1. ordered Cr3Sn0.5Si0.5 (P-3, No. 147): HSEsol (remark: doubtful: it includes the strain energy of another functional's geometry) relative energy vs. Pm-3 ordering -17.28 meV atom⁻¹